- indium nitride (P6_3/mmc, No. 194): rSCAN energy relative to wurtzite 360.6 meV/atom
- gallium nitride (P6_3/mmc, No. 194), started as P63/mmc: PBE energy relative to wurtzite 234.4 meV/atom
- aluminum nitride (F-43m, No. 216): LDA (remark: doubtful: it includes the strain energy of another functional's geometry) energy relative to wurtzite 22.77 meV/atom
- CdS (P63/mmc): AM05 energy relative to wurtzite 162.9 meV/atom